DFT results

formula, space group, case, functional, remark, volume per atom [Å³ per atom]
trigonal Hg6SSeTe4, "P3m1, No. 156", -, SCAN, -, 32
monoclinic CoNi4Cu3, "P2/m, No. 10", -, HISS, doubtful, 12
monoclinic ordered Mg0.4Cd0.4Hg0.2Te, "Cm, No. 8", -, PET-MAD-S 1.6 (machine-learned potential), -, 35
trigonal LaHfSbO6, "P312, No. 149", -1% biaxial strain in the (11-20) plane, PBEsol, -, 14